## tetragonal aluminum thiophosphate (AlPS4) in I-4, +1% biaxial strain in the (001) plane
GGA-PBEsol results
remark: without LO-TO splitting
highest zone-center phonon: 543 cm-1

## Ca3Be2Cu2As4 in P-3m1
HSE results
remark: without LO-TO splitting
highest zone-center phonon: 490 cm-1

## rhombohedral ordered Ba0.5Sr0.5SeO3 in R-3
SevenNet-0+D3(BJ) (machine-learned potential) results
remark: without LO-TO splitting
highest zone-center phonon: 782 cm-1

## BeSiAs2 in Pna21
HSE results
remark: without LO-TO splitting
highest zone-center phonon: 546 cm-1